transition-state theory on optB88-vdW//r2SCAN+rVV10 run on bare Ru(0001), pentakis(dimethylamido)tantalum adsorbed on a full inhibitor layer of aniline (bound by aniline → C6H6N* + ½ H2; 1.9 per nm²), less one molecule per cell,, 1.57 nm² cell, gas at 10 Pa (remark: not checked against measurements; with estimated vibrations) finished: log10(θ) at adsorption-desorption equilibrium for the intact molecule, 250 °C, reactions ignored = -3.5
transition-state theory on r2SCAN+rVV10 run on amorphous SiO2 with 4.1 OH/nm², HfCl4 adsorbed on a full inhibitor layer of benzotriazole (bound by benzotriazole + OH* → C6H4N3* + H2O; 2.1 per nm²), less one molecule per cell,, 1.45 nm² cell, gas at 10 Pa (remark: not checked against measurements; one patch of a glass that a learned potential made; the reference layer relaxed to a lower form; the slab has a lower form; with estimated vibrations) finished: log10(θ) at adsorption-desorption equilibrium for the intact molecule, 250 °C, reactions ignored = -0.1
transition-state theory on rev-vdW-DF2//r2SCAN+rVV10 run on bare Mo(110), Mo(C6H6)2 adsorbed on a full inhibitor layer of aniline (bound by aniline → C6H6N* + ½ H2; 2.6 per nm²), 1.54 nm² cell, gas at 10 Pa (remark: not checked against measurements; a structure isn't fully relaxed; with estimated vibrations) finished: log10(θ) at adsorption-desorption equilibrium for the intact molecule, 250 °C, reactions ignored = -8.1
transition-state theory on optB88-vdW//r2SCAN+rVV10 run on clean tungsten (110) surface, (cyclopentadienyl)tris(dimethylamido)hafnium adsorbed on a full inhibitor layer of butyl(dimethylamino)dimethylsilane (bound by SiMe2(nBu)(NMe2) → SiC8H20N* + ½ H2; 2.0 per nm²), less one molecule per cell,, 1.48 nm² cell, gas at 10 Pa (remark: not checked against measurements; it binds more strongly between the inhibitors; rates may be too high at low temperature; with estimated vibrations) finished: log10(θ) at adsorption-desorption equilibrium for the intact molecule, 250 °C, reactions ignored = -4.8
transition-state theory on optB88-vdW//r2SCAN+rVV10 run on clean copper (111) surface, HfCl4 adsorbed on a full inhibitor layer of benzenethiol (bound by PhSH → C6H5S* + ½ H2; 5.4 per nm²), less one molecule per cell,, 1.48 nm² cell, gas at 10 Pa (remark: not checked against measurements; with estimated vibrations) finished: log10(θ) at adsorption-desorption equilibrium for the intact molecule, 250 °C, reactions ignored = -9.1
transition-state theory on HSE06-D3(BJ)//r2SCAN+rVV10 run on hydroxylated ZrO2(-111) in the monoclinic phase, with 4.5 bridging OH/nm², MoO2Cl2 adsorbed on a full inhibitor layer of butanethiol (bound by BuSH + OH* → C4H9S* + H2O; 3.0 per nm²), less one molecule per cell,, 1.33 nm² cell, gas at 10 Pa (remark: not checked against measurements; with estimated vibrations) finished: log10(θ) at adsorption-desorption equilibrium for the intact molecule, 400 °C, reactions ignored = 0.0
transition-state theory on HSE06-D3(BJ)//r2SCAN+rVV10 run on a-Si3N4 with an areal density of 4.3 per nm² for NH2 and 4.3 per nm² for NH, tetrakis(dimethylamido)hafnium adsorbed on a full inhibitor layer of butylamine (bound by BuNH2 → C4H11N*; 1.7 per nm²), less one molecule per cell,, 1.16 nm² cell, gas at 10 Pa (remark: not checked against measurements; one patch of a glass that a learned potential made; the slab has a lower form; with estimated vibrations) finished: log10(θ) at adsorption-desorption equilibrium for the intact molecule, 250 °C, reactions ignored = -5.3
transition-state theory on optB88-vdW//r2SCAN+rVV10 run on clean C54-TiSi2(001), HfCl4 adsorbed on a full inhibitor layer of (dimethylamino)trimethylsilane (bound by SiMe3(NMe2) → SiC3H9* + C2H6N*; 1.3 per nm²), 1.57 nm² cell, gas at 10 Pa (remark: not checked against measurements; it binds more strongly between the inhibitors; the slab has a lower form; with estimated vibrations) finished: log10(θ) at adsorption-desorption equilibrium for the intact molecule, 250 °C, reactions ignored = -8.1
transition-state theory on HSE06-D3(BJ)//r2SCAN+rVV10 run on model native oxide of Cu: Cu2O(100), bridging OH coverage 5.6 per nm², Mo(CO)6 adsorbed, 1.43 nm² cell, gas at 10 Pa (remark: not checked against measurements) finished: log10(θ) at adsorption-desorption equilibrium for the intact molecule, 250 °C, reactions ignored = -7.2
transition-state theory on r2SCAN+rVV10 run on clean TiN (100) facet, tricarbonyl(cycloheptatriene)molybdenum adsorbed on a full inhibitor layer of butylphosphonic acid (bound by BuPO3H2 → PC4H10O3* + ½ H2; 5.6 per nm²), 1.78 nm² cell, gas at 10 Pa (remark: not checked against measurements; with estimated vibrations) finished: log10(θ) at adsorption-desorption equilibrium for the intact molecule, 250 °C, reactions ignored = -10.7
transition-state theory on HSE06-D3(BJ)//r2SCAN+rVV10 run on amorphous Al2O3 with 7.2 OH per nm², H2 adsorbed on a full inhibitor layer of (dimethylamino)trimethylsilane (bound by SiMe3(NMe2) + H* → SiC3H9* + C2H7N; 2.7 per nm²), 1.11 nm² cell, gas at 10 Pa (remark: r2SCAN+rVV10 missed its lab check on layers' densities and losses; one patch of a glass that a learned potential made; the slab has a lower form) finished: log10(θ) at adsorption-desorption equilibrium for the intact molecule, 250 °C, reactions ignored = -6.9
transition-state theory on optB88-vdW//r2SCAN+rVV10 run on amorphous MoO3 with 4.1 OH per nm² (a model of molybdenum's native oxide), HfCl4 adsorbed on a full inhibitor layer of butanethiol (bound by BuSH + OH* → C4H9S* + H2O; 4.1 per nm²), less one molecule per cell,, 1.46 nm² cell, gas at 10 Pa (remark: not checked against measurements; one patch of a glass that a learned potential made; with estimated vibrations) finished: log10(θ) at adsorption-desorption equilibrium for the intact molecule, 250 °C, reactions ignored = -0.8
transition-state theory on r2SCAN+rVV10 run on amorphous HfO2 with 6.7 OH/nm², tetrakis(ethylmethylamido)hafnium adsorbed on a full inhibitor layer of acetic acid (bound by AcOH + OH* → C2H3O2* + H2O; 6.7 per nm²), less one molecule per cell,, 1.19 nm² cell, gas at 10 Pa (remark: not checked against measurements; crowded by its periodic images; one patch of a glass that a learned potential made; with estimated vibrations) finished: log10(θ) at adsorption-desorption equilibrium for the intact molecule, 250 °C, reactions ignored = -11.4
transition-state theory on rev-vdW-DF2//r2SCAN+rVV10 run on bare Ge(100), with buckled dimers (p(2×2)), GeH4 adsorbed, 1.28 nm² cell, gas at 10 Pa (remark: this method missed its lab check on desorption) finished: log10(θ) at adsorption-desorption equilibrium for the intact molecule, 250 °C, reactions ignored = -8.1
transition-state theory on HSE06-D3(BJ)//r2SCAN+rVV10 run on amorphous TiO2 with 4.1 OH/nm², MoOCl4 adsorbed, 1.46 nm² cell, gas at 10 Pa (remark: not checked against measurements; one patch of a glass that a learned potential made) finished: log10(θ) at adsorption-desorption equilibrium for the intact molecule, 250 °C, reactions ignored = -1.8